Computed values

When a single Co adatom on Ge-substituted Ta(110) (Ge in 1/4 of the top layer) is calculated with r2SCAN+rVV10 (remark: probably depends on the cell's size; the clean slab's structure differs between functionals; the added element's arrangement is assumed), the minimum adatom–Ta distance at the TS of the lowest-barrier hop is 2.35 Å, the perpendicular height at the transition state for the most favourable hop, referenced to the clean surface's highest atom is 1.83 Å, the Bader partial charge at the lowest-barrier hop's transition state is -0.39 e and the magnitude of the adatom's Hirshfeld spin moment at the transition state of the lowest-barrier hop is 1.92 μ_B.